Simulation summary

formula & functional & remark & Ti-C distance in the transition state (breaking bond) [Å] & magnitude of the transition state's imaginary frequency (rigid slab) [cm-1] & net Bader charge on the adsorbate in the transition state [e] & zero-point correction to the forward barrier [eV] \\
\hline
reaction Ti(CH2)(CH3)Cp2* → Ti(CH3)Cp2* + CH2* on Si-terminated C49-TiSi2(021) (axes a < c < b) & rev-vdW-DF2 & - & 3.10 & 37 & -0.67 & 0.00 \\
splitting of Ti(CH$_{3}$)Cl$_{3}$* into TiCl$_{3}$* + CH$_{3}$* on the mixed silicon/titanium-terminated Ti$_{5}$Si$_{3}$(0001) surface & rev-vdW-DF2 & a stray imaginary mode, so a lower structure may lie near; the program warned about an electronic state; it probably has a faster way to split & 2.82 & 121 & -1.16 & -0.08 \\